DFT results

LaAl(BO3)2 [R-3], gap: HSE06, wavelength: 589, thickness: 500
functional: an independent-particle absorption spectrum (r²SCAN, shifted to HSE06's gap)
calculated absorption onset offset E_onset − E_g: 0.08 eV
spread of the absorption onset energy E_onset between polarisations: 0.20 eV
absorption coefficient at 589 nm: 0.00 per μm
theoretical maximum solar cell efficiency for a film 500 nm thick: 0.0 %
Abbe value: 70.5

ordered KMg0.5Cd0.5Br3 [Pmn21], gap: G0W0, wavelength: 589, thickness: 500
functional: an independent-particle absorption spectrum (r²SCAN, shifted to G0W0's gap)
calculated absorption onset offset E_onset − E_g: 0.07 eV
refractive index n (λ = 589 nm): 1.76
589 nm birefringence: 0.005

ordered CdGe0.5Si0.5As2 [I-4], gap: HSE06, wavelength: 827, thickness: 500
functional: an independent-particle absorption spectrum (r²SCAN+rVV10, shifted to HSE06's gap)
calculated absorption onset offset E_onset − E_g: 0.24 eV
spread of the absorption onset energy E_onset between polarisations: 0.22 eV
absorption coefficient at 827 nm: 2.60 per μm
theoretical maximum solar cell efficiency for a film 500 nm thick: 26.4 %
refractive index n (λ = 827 nm): 3.81
827 nm birefringence: 0.010

Cs2KMoF6 [Fm-3m], gap: HSE06, wavelength: 589, thickness: 500
functional: an independent-particle absorption spectrum (r²SCAN, shifted to HSE06's gap)
calculated absorption onset offset E_onset − E_g: 0.11 eV
spread of the absorption onset energy E_onset between polarisations: 0.01 eV
absorption coefficient at 589 nm: 0.00 per μm
theoretical maximum solar cell efficiency for a film 500 nm thick: 0.0 %
refractive index n (λ = 589 nm): 1.54
589 nm birefringence: 0.000

RbCuThTe3 [Cmcm], gap: HSE06, wavelength: 589, thickness: 500
functional: an independent-particle absorption spectrum (r²SCAN+rVV10, shifted to HSE06's gap)
calculated absorption onset offset E_onset − E_g: 0.47 eV
spread of the absorption onset energy E_onset between polarisations: 0.55 eV
absorption coefficient at 589 nm: 0.66 per μm
theoretical maximum solar cell efficiency for a film 500 nm thick: 17.2 %
refractive index n (λ = 589 nm): 3.09
589 nm birefringence: 0.374

KLiS2O7 [P1], gap: HSE06, wavelength: 589, thickness: 500
functional: an independent-particle absorption spectrum (r²SCAN, shifted to HSE06's gap)
calculated absorption onset offset E_onset − E_g: 1.19 eV
refractive index n (λ = 589 nm): 1.51
589 nm birefringence: 0.010

Ag3Au3Sb2S6 [P1], gap: HSE06, wavelength: 589, thickness: 500
functional: an independent-particle absorption spectrum (r²SCAN+rVV10, shifted to HSE06's gap)
calculated absorption onset offset E_onset − E_g: 0.55 eV
spread of the absorption onset energy E_onset between polarisations: 0.18 eV
absorption coefficient at 589 nm: 0.43 per μm
theoretical maximum solar cell efficiency for a film 500 nm thick: 14.0 %
refractive index n (λ = 589 nm): 3.62
589 nm birefringence: 0.362

CdAs [P42/mnm], gap: HSE06, wavelength: 589, thickness: 500
functional: an independent-particle absorption spectrum (r²SCAN+rVV10, shifted to HSE06's gap)
calculated absorption onset offset E_onset − E_g: 0.01 eV
spread of the absorption onset energy E_onset between polarisations: 0.81 eV
absorption coefficient at 589 nm: 24.49 per μm
theoretical maximum solar cell efficiency for a film 500 nm thick: 15.4 %
refractive index n (λ = 589 nm): 3.61
589 nm birefringence: 0.097

CsKP3 [Fmmm], gap: HSE06, wavelength: 589, thickness: 500
functional: an independent-particle absorption spectrum (r²SCAN, shifted to HSE06's gap)
calculated absorption onset offset E_onset − E_g: 0.47 eV
spread of the absorption onset energy E_onset between polarisations: 0.16 eV
absorption coefficient at 589 nm: 17.61 per μm
theoretical maximum solar cell efficiency for a film 500 nm thick: 17.8 %
refractive index n (λ = 589 nm): 3.56
589 nm birefringence: 1.720

ordered HgBr0.5Cl0.5 [I4mm], gap: HSE06, wavelength: 589, thickness: 500
functional: an independent-particle absorption spectrum (r²SCAN+rVV10, shifted to HSE06's gap)
calculated absorption onset offset E_onset − E_g: 0.75 eV
refractive index n (λ = 589 nm): 2.46
589 nm birefringence: 0.730

Sr2BN2Cl [Pnma], gap: G0W0, wavelength: 589, thickness: 500
functional: an independent-particle absorption spectrum (r²SCAN+rVV10, shifted to G0W0's gap)
calculated absorption onset offset E_onset − E_g: 0.91 eV
refractive index n (λ = 589 nm): 1.83
589 nm birefringence: 0.127

KFeO2 [Pna21], gap: own, wavelength: 589, thickness: 500
functional: r²SCAN+U
calculated absorption onset offset E_onset − E_g: 0.02 eV
spread of the absorption onset energy E_onset between polarisations: 0.00 eV
absorption coefficient at 589 nm: 0.00 per μm
theoretical maximum solar cell efficiency for a film 500 nm thick: 0.7 %
refractive index n (λ = 589 nm): 2.01
589 nm birefringence: 0.020

Lu2TiO5 [C2/m], gap: HSE06, wavelength: 589, thickness: 500
functional: an independent-particle absorption spectrum (r²SCAN, shifted to HSE06's gap)
calculated absorption onset offset E_onset − E_g: 0.30 eV
refractive index n (λ = 589 nm): 2.11
589 nm birefringence: 0.042

Ag7ZrF15 [Cm], gap: HSE06, wavelength: 808, thickness: 500
functional: an independent-particle absorption spectrum (r²SCAN, shifted to HSE06's gap)
calculated absorption onset offset E_onset − E_g: 0.06 eV
refractive index n (λ = 808 nm): 2.52
808 nm birefringence: 2.324

perovskite CsCaH3 [Pm-3m], gap: G0W0, wavelength: 589, thickness: 500
functional: an independent-particle absorption spectrum (r²SCAN, shifted to G0W0's gap)
calculated absorption onset offset E_onset − E_g: 0.00 eV
spread of the absorption onset energy E_onset between polarisations: 0.00 eV
absorption coefficient at 589 nm: 0.00 per μm
theoretical maximum solar cell efficiency for a film 500 nm thick: 0.0 %
refractive index n (λ = 589 nm): 1.69
589 nm birefringence: 0.000

Li3Mg2ZnN3 [Imm2], gap: HSE06, wavelength: 400, thickness: 500
functional: an independent-particle absorption spectrum (r²SCAN, shifted to HSE06's gap)
calculated absorption onset offset E_onset − E_g: 0.03 eV
spread of the absorption onset energy E_onset between polarisations: 0.05 eV
absorption coefficient at 400 nm: 2.60 per μm
theoretical maximum solar cell efficiency for a film 500 nm thick: 4.1 %
refractive index n (λ = 400 nm): 2.51
400 nm birefringence: 0.020